Computed values

HSE12 run on PtZr2Si2Ge, (100) thin film, thickness: approx. 8 Å, indexing: ordered cell, substitution: Ti for outermost Ge finished: theoretical band-gap energy = 0.00 eV
GGA-PBEsol run on ZnHgBe2SeTe3 (space group No. 25) finished: theoretical band-gap energy = 0.93 eV
HSE run on Ta3TiC2Sn2 (space group P3m1), (11-20) surface, 8.0 Å film finished: theoretical band-gap energy = 0.00 eV
HSE run on Al2Ga2YLa (space group No. 164) finished: theoretical band-gap energy = 0.00 eV
HSE06+D3(BJ) run on TaZr2S6 (space group No. 12) finished: theoretical band-gap energy = 0.00 eV
HSE run on NaAuSe2 (space group P21/c), (100) surface, 13.6 Å film finished: theoretical band-gap energy = 1.71 eV
OFR2 run on In2Ba3Ge4 (space group No. 12) finished: theoretical band-gap energy = 0.00 eV
HSE run on AlGa3Sc2N6 (010) surface (space group No. 65), 12.8 Å thick finished: theoretical band-gap energy = 1.55 eV
HSE run on Ga6CrLa2 (110) surface (space group No. 225), 9.4 Å thick (remark: not the ground state) finished: theoretical band-gap energy = 0.00 eV
TASK run on HgCd2ZnMg2Te6 (space group No. 8) finished: theoretical band-gap energy = 2.02 eV
HSE run on NiS2 (space group No. 14), nanosheet, 2-layer stack finished: theoretical band-gap energy = 1.94 eV [lab value: bulk NiS2 (vaesite, Pa-3): band gap = 0.27 eV (300 K, approximate value)]
GGA-PBEsol run on TaNa3Te4 (space group No. 160) finished: theoretical band-gap energy = 0.74 eV
DFT-LDA run on SnGe3S6SeTe (space group R3m) finished: theoretical band-gap energy = 0.00 eV
HSEsol run on AlCuNiTi, (110) thin film, approx. thickness 8 Å, Ir instead of the outermost Al finished: theoretical band-gap energy = 0.00 eV
HISS+SOC run on U2S3OCl4 (space group No. 160) finished: theoretical band-gap energy = 3.16 eV
HSEsol run on CsAsH (010) surface (space group No. 12), 14.1 Å thick finished: theoretical band-gap energy = 0.75 eV
HSE run on TiTa3C4 (11-20) surface (space group No. 166), 7.8 Å thick finished: theoretical band-gap energy = 0.00 eV
HSE12 run on AlGa2Pd4Sc (space group No. 166) finished: theoretical band-gap energy = 0.00 eV
GGA-PBEsol run on NiNbTi (010) surface (space group No. 46), 6.1 Å thick finished: theoretical band-gap energy = 0.00 eV
HSE run on Fe3As (space group Pm-3m) finished: theoretical band-gap energy = 0.00 eV
WC run on SnMg3STeSe2 (space group No. 8) finished: theoretical band-gap energy = 0.69 eV
HSE run on AlPdZr2, (110) thin film, approx. thickness 11 Å, Si instead of the outermost Al finished: theoretical band-gap energy = 0.00 eV
r2SCAN+rVV10 run on Ni2Nb (001) surface (space group No. 139), 3.9 Å thick finished: theoretical band-gap energy = 0.00 eV
HISS run on Ni6PtCr (space group No. 69) finished: theoretical band-gap energy = 0.00 eV
GGA-PBEsol run on Hf2Bi4Cu4O8Se3S (space group No. 38) finished: theoretical band-gap energy = 0.40 eV
HISS run on Sr2YSbO6 (space group R-3), (11-20) surface, 11.7 Å film finished: theoretical band-gap energy = 4.81 eV
HSE run on SrAg2Al2 (space group P4/nmm), (110) surface, 6.6 Å film finished: theoretical band-gap energy = 0.00 eV
HSEsol run on Ga2Mn2Si (space group No. 164) finished: theoretical band-gap energy = 0.00 eV
r²SCAN run on MoTa (100) surface (space group No. 12), 11.9 Å thick finished: theoretical band-gap energy = 0.00 eV
mBEEF run on CrRbSe2 (space group No. 166) finished: theoretical band-gap energy = 1.32 eV
r2SCAN+rVV10+SOC run on Zn4MgS4Te (space group No. 160) finished: theoretical band-gap energy = 0.50 eV
HISS run on CoKRb2H6 (space group No. 225) finished: theoretical band-gap energy = 5.39 eV